Simulation summary

When ordered WSe1.75Te0.25 (space group No. 156) (+3% (0001) biaxial strain, out-of-plane dimension fixed) is calculated with GLLB-SC, the calculated band gap is 0.6 eV.
When ordered Sn0.5Ge0.5Se0.5Te0.5 (space group No. 26) (+1% biaxial strain parallel to (100)) is calculated with DFT-LDA, the calculated band gap is 0.3 eV.